AlB2-type TaB2 in P6/mmm; SCAN; formation energy: -0.60 eV/atom; vs lab value: formation enthalpy -209.2 kJ/mol (hexagonal, 298 K)